HSE06 gives Mg2P4Sr3 (space group C2/m, monoclinic) (biaxially strained by -1% in the (100) plane) a computed band gap of 0.47 eV.
PBEsol gives gallium vanadate (GaVO4) (space group C2/m, monoclinic) a volume of 11.3 Å³ per atom.
PBEsol gives LaPt2Zn2 (space group I4/mmm) a lowest optical phonon at the zone centre (negative if imaginary) of 70.36 cm⁻¹.
PBEsol predicts that lead zirconate (PbZrO3) (space group P2_1/m, monoclinic) (-2.4% axial strain in the [010] direction) (remark: doubtful) has a hole mass (harmonic mean over directions) of 2.137 m_e.
HSE06 predicts that Ba6Ni5O15 (space group R32, rhombohedral) (biaxially strained by -1% in the (10-10) plane) has a largest spin moment on one atom of 1.697 μB.
r2SCAN gives Mn2HfTeO8 (space group Cmmm) (spins ferromagnetic) (remark: doubtful: it relaxed to a cell whose proportions differ from the given one's by over 8%) a volume of 11.5 Å³ per atom.
MACE-MPA-0 (machine-learned potential) gives CeCoIrSi2 (space group I-4m2, tetragonal) a bulk modulus of 144 GPa.
SOGGA predicts that BFePt2 (space group Pnma, orthorhombic) (remark: doubtful: it includes the strain energy of another functional's geometry) has an energy of formation of -0.18 eV per atom.